Simulation summary

* BiNa₂SbO₆ (R3, No. 146), +0.5% biaxial strain in the (0001) plane: r²SCAN volume 13.7 Å³/atom
* Mo₂TaSc (P2/m, No. 10), +2% biaxial strain in the (001) plane: PET-OMAD-S (machine-learned potential) volume 17.1 Å³/atom